With HSEsol, we obtain for Co5Ti6 intermetallic (space group #71) a density of states within about 0.4 eV of the Fermi level of 0.705 states/eV per atom.

With PBEsol+SOC, we obtain for U2CoS5 (uranium cobalt sulfide) (space group #15) (+1.5% biaxial strain in the (001) plane) a density of states within about 0.4 eV of the Fermi level of 1.419 states/eV per atom, a largest spin moment on one atom of 1.233 μB and a largest orbital moment on one atom, in size of 1.388 μB.